V₃Zr₁₀Si (space group P6₃/mmc)
functional: PBE
ΔHf: -0.05 eV/atom

GaAgAu₄La₂ (space group R-3m)
functional: PW91
ΔHf: -0.57 eV/atom

Zr₄Hf₂CO₅ (space group P3m1)
functional: PBEsol
ΔHf: -2.25 eV/atom

TiCoCu (space group Imma)
functional: PBEsol
ΔHf: -0.16 eV/atom

InGa₂BN₄ (space group Pm)
functional: optB88-vdW
remark: doubtful: it includes the strain energy of another functional's geometry
ΔHf: -0.34 eV/atom

MgOsYSc (space group F-43m)
functional: PET-MAD-S 1.6 (machine-learned potential)
ΔHf: -0.24 eV/atom

TaVN2 (space group P3m1)
functional: PET-OMat-S (machine-learned potential)
remark: doubtful: it relaxed to a cell whose proportions differ from the given one's by over 8%
ΔHf: -0.83 eV/atom

HfZr3O8 (space group Amm2)
functional: PBEsol
ΔHf: -3.57 eV/atom

Sb₆S₂Se₃Te₄ (space group Cm)
functional: PET-OMat-S+D3(BJ) (machine-learned potential)
ΔHf: -0.21 eV/atom

rutile TiO2 (space group P42/mnm)
functional: PBE
ΔHf: -3.01 eV/atom
experiment: formation enthalpy -944 kJ/mol (rutile, 298 K)

Zn₇S₄Se₃ (space group R3m), ordered R3m structure with 29% unlike-atom pairs
functional: SevenNet-0+D3(BJ) (machine-learned potential)
ΔHf: -0.78 eV/atom

KBiZr2O6 (space group Pmm2)
functional: PBE
ΔHf: -2.60 eV/atom